Q: What does r2SCAN give for monoclinic Y8NiCu2 (C2/m, no. 12)?
A: The shear modulus μ is 21.8 GPa, the Young's modulus of elasticity is 57.5 GPa, the transverse contraction ratio is 0.32, the density ρ is 5.25 g/cm^3, the bulk modulus −V(∂P/∂V) is 52.7 GPa and the universal elastic anisotropy (A_U) is 1.3.

Q: What does r2SCAN give for orthorhombic Ni6RuPt5 (Immm, no. 71)?
A: The Ni 3d PDOS per atom integrated over occupied states is 8.7, the occupied Ni 3d band center relative to the Fermi level is -2.08 eV, the Ru 4d PDOS per atom integrated over occupied states is 7.3, the occupied Ru 4d band center relative to the Fermi level is -2.85 eV, the Pt 5d PDOS per atom integrated over occupied states is 9.0 and the occupied Pt 5d band center relative to the Fermi level is -3.70 eV.

Q: What does r2SCAN+rVV10 shifted to the HSE06 gap give for triclinic C10H15N3O8 (P1, no. 1)?
A: The lowest photon energy with direct absorption coefficient α_dir ≥ 1 μm⁻¹ is 5.77 eV, the calculated blueshift of the absorption onset from the bandgap is 0.01 eV, the lowest photon energy with direct absorption coefficient α_dir ≥ 10 μm⁻¹ is 5.85 eV, the absorption coefficient at 589 nm from direct transitions is 0.00 per μm and the ideal solar cell efficiency η (thickness L = 0.5 μm, direct absorption) is 0.0 %.

Q: What does r2SCAN give for tetragonal La2MgRh3Sn4 (P-4m2, no. 115)?
A: The Re(ε) at 633 nm is -0.86 and the imaginary part of the dielectric function at 633 nm is 12.